Computed values

## BeMgSi2As4 in I-42m
BEEF-vdW results
elastic stiffness c13: 46.56 GPa
elastic stiffness c33: 104.8 GPa
elastic stiffness c44: 49.00 GPa
VRH Poisson's ratio: 0.246
longitudinal acoustic velocity (polycrystalline average): 5.660 km s⁻¹
polycrystalline transverse sound velocity: 3.283 km s⁻¹

## TiNbWAl in P4mm
HISS+SOC results
elastic stiffness c13: 124.0 GPa
elastic stiffness c33: 274.8 GPa
elastic stiffness c44: 88.95 GPa
VRH Poisson's ratio: 0.299
longitudinal acoustic velocity (polycrystalline average): 5.766 km s⁻¹
polycrystalline transverse sound velocity: 3.087 km s⁻¹

## hexagonal TaCu2 in P6/mmm, hexagonal
HSE06 hybrid DFT results
elastic stiffness c13: 86.32 GPa
elastic stiffness c33: 420.6 GPa
elastic stiffness c44: 52.17 GPa
VRH Poisson's ratio: 0.291
longitudinal acoustic velocity (polycrystalline average): 4.839 km s⁻¹
polycrystalline transverse sound velocity: 2.629 km s⁻¹

## MgCu2SiS4 in I-42m
DFT-LDA results
elastic stiffness c13: 74.62 GPa
elastic stiffness c33: 105.9 GPa
elastic stiffness c44: 40.14 GPa
VRH Poisson's ratio: 0.351
longitudinal acoustic velocity (polycrystalline average): 6.019 km s⁻¹
polycrystalline transverse sound velocity: 2.886 km s⁻¹

## Gd2Cu2GeSn in P-6m2
r2SCAN meta-GGA results
elastic stiffness c13: 57.15 GPa
elastic stiffness c33: 90.05 GPa
elastic stiffness c44: 54.52 GPa
maximum spin magnetic moment on a single atom: 7.089 Bohr magnetons
VRH Poisson's ratio: 0.253
longitudinal acoustic velocity (polycrystalline average): 4.243 km s⁻¹

## tetragonal TiRhAl2 in P4/mmm, tetragonal
r2SCAN meta-GGA results
elastic stiffness c13: 124.1 GPa
elastic stiffness c33: 184.0 GPa
elastic stiffness c44: 123.7 GPa
VRH Poisson's ratio: 0.266
longitudinal acoustic velocity (polycrystalline average): 6.763 km s⁻¹
polycrystalline transverse sound velocity: 3.819 km s⁻¹

## Ca2PtSe in R-3m
DFT (PBEsol) results
elastic stiffness c13: 43.21 GPa
elastic stiffness c33: 84.11 GPa
elastic stiffness c44: 40.25 GPa
VRH Poisson's ratio: 0.286
longitudinal acoustic velocity (polycrystalline average): 3.919 km s⁻¹
polycrystalline transverse sound velocity: 2.146 km s⁻¹

## Rh4Fe in I4/m
DFT (PBEsol) results
remark: not the ground state
elastic stiffness c13: 195.2 GPa
elastic stiffness c33: 369.4 GPa
elastic stiffness c44: 180.9 GPa
maximum spin magnetic moment on a single atom: 2.771 Bohr magnetons
VRH Poisson's ratio: 0.270
longitudinal acoustic velocity (polycrystalline average): 6.125 km s⁻¹

## tetragonal NaLi3Se2 in P-4m2, tetragonal
DFT (PBEsol) results
elastic stiffness c13: 18.42 GPa
elastic stiffness c33: 60.99 GPa
elastic stiffness c44: 15.80 GPa
VRH Poisson's ratio: 0.259
longitudinal acoustic velocity (polycrystalline average): 4.508 km s⁻¹
polycrystalline transverse sound velocity: 2.571 km s⁻¹

## NbZrCu2 in P4mm
DFT (PBEsol) results
elastic stiffness c13: 142.4 GPa
elastic stiffness c33: 195.7 GPa
elastic stiffness c44: 68.44 GPa
VRH Poisson's ratio: 0.371
longitudinal acoustic velocity (polycrystalline average): 5.076 km s⁻¹
polycrystalline transverse sound velocity: 2.298 km s⁻¹

## tetragonal TaNi in P4/nmm, tetragonal
DFT (PBEsol) results
elastic stiffness c13: 181.0 GPa
elastic stiffness c33: 343.1 GPa
elastic stiffness c44: 110.6 GPa
VRH Poisson's ratio: 0.332
longitudinal acoustic velocity (polycrystalline average): 4.949 km s⁻¹
polycrystalline transverse sound velocity: 2.480 km s⁻¹

## trigonal Mg2Be4S3Se3 in P3m1, trigonal
HSE06 hybrid DFT results
elastic stiffness c13: 37.96 GPa
elastic stiffness c33: 164.8 GPa
elastic stiffness c44: 24.60 GPa
VRH Poisson's ratio: 0.291
longitudinal acoustic velocity (polycrystalline average): 6.173 km s⁻¹
polycrystalline transverse sound velocity: 3.351 km s⁻¹

## TiPtAl2 in P4/mmm
DFT (PBEsol) results
elastic stiffness c13: 123.6 GPa
elastic stiffness c33: 214.6 GPa
elastic stiffness c44: 104.5 GPa
VRH Poisson's ratio: 0.293
longitudinal acoustic velocity (polycrystalline average): 5.630 km s⁻¹
polycrystalline transverse sound velocity: 3.048 km s⁻¹

## Mg4ZnS3Se2 in R3m
DFT (PBEsol) results
elastic stiffness c13: 37.34 GPa
elastic stiffness c33: 94.50 GPa
elastic stiffness c44: 15.16 GPa
VRH Poisson's ratio: 0.351
longitudinal acoustic velocity (polycrystalline average): 5.225 km s⁻¹
polycrystalline transverse sound velocity: 2.504 km s⁻¹

## rhombohedral KIrS2 in R3m, rhombohedral
DFT (PBEsol) results
elastic stiffness c13: 40.82 GPa
elastic stiffness c33: 97.62 GPa
elastic stiffness c44: 29.38 GPa
VRH Poisson's ratio: 0.277
longitudinal acoustic velocity (polycrystalline average): 4.570 km s⁻¹
polycrystalline transverse sound velocity: 2.537 km s⁻¹

## tetragonal YCr2SiP in I4mm, tetragonal
DFT (PBEsol) results
remark: not the ground state
elastic stiffness c13: 109.6 GPa
elastic stiffness c33: 261.4 GPa
elastic stiffness c44: 95.02 GPa
maximum spin magnetic moment on a single atom: 0.864 Bohr magnetons
VRH Poisson's ratio: 0.297
longitudinal acoustic velocity (polycrystalline average): 6.641 km s⁻¹

## Cd2Zn3SSe4 in R3m
DFT (PBEsol) results
elastic stiffness c13: 40.17 GPa
elastic stiffness c33: 108.8 GPa
elastic stiffness c44: 19.29 GPa
VRH Poisson's ratio: 0.335
longitudinal acoustic velocity (polycrystalline average): 4.120 km s⁻¹
polycrystalline transverse sound velocity: 2.052 km s⁻¹

## rhombohedral Cd2Be4S5Se in R3m, rhombohedral
DFT (PBEsol) results
elastic stiffness c13: 45.89 GPa
elastic stiffness c33: 181.4 GPa
elastic stiffness c44: 30.67 GPa
VRH Poisson's ratio: 0.291
longitudinal acoustic velocity (polycrystalline average): 5.657 km s⁻¹
polycrystalline transverse sound velocity: 3.070 km s⁻¹

## tetragonal NaCa2AlS4 in I-42m, tetragonal
HSE06 hybrid DFT results
remark: doubtful: it relaxed to a cell whose proportions differ from the given one's by over 8%
elastic stiffness c13: 32.47 GPa
elastic stiffness c33: 24.45 GPa
elastic stiffness c44: 15.04 GPa
VRH Poisson's ratio: 0.376
longitudinal acoustic velocity (polycrystalline average): 4.367 km s⁻¹
polycrystalline transverse sound velocity: 1.948 km s⁻¹

## CsLiHgTe2 in I-4m2
DFT (PBEsol) results
elastic stiffness c13: 13.18 GPa
elastic stiffness c33: 28.72 GPa
elastic stiffness c44: 11.29 GPa
VRH Poisson's ratio: 0.259
longitudinal acoustic velocity (polycrystalline average): 2.451 km s⁻¹
polycrystalline transverse sound velocity: 1.397 km s⁻¹

## rhombohedral Te2P2S in R-3m, rhombohedral
BEEF-vdW results
elastic stiffness c13: 10.50 GPa
elastic stiffness c33: 27.11 GPa
elastic stiffness c44: 8.95 GPa
VRH Poisson's ratio: 0.224

## KAuO in I4/mmm
DFT (PBEsol) results
elastic stiffness c13: 14.11 GPa
elastic stiffness c33: 59.04 GPa
elastic stiffness c44: 9.15 GPa
VRH Poisson's ratio: 0.302
longitudinal acoustic velocity (polycrystalline average): 2.860 km s⁻¹
polycrystalline transverse sound velocity: 1.524 km s⁻¹

## rhombohedral FrLuSe2 in R-3m, rhombohedral
DFT (PBEsol) results
elastic stiffness c13: 23.81 GPa
elastic stiffness c33: 85.60 GPa
elastic stiffness c44: 25.66 GPa
VRH Poisson's ratio: 0.245
longitudinal acoustic velocity (polycrystalline average): 3.116 km s⁻¹
polycrystalline transverse sound velocity: 1.812 km s⁻¹

## tetragonal BaBiO2I in I4mm, tetragonal
DFT (PBEsol) results
elastic stiffness c13: 22.13 GPa
elastic stiffness c33: 45.81 GPa
elastic stiffness c44: 15.37 GPa
VRH Poisson's ratio: 0.267
longitudinal acoustic velocity (polycrystalline average): 3.168 km s⁻¹
polycrystalline transverse sound velocity: 1.786 km s⁻¹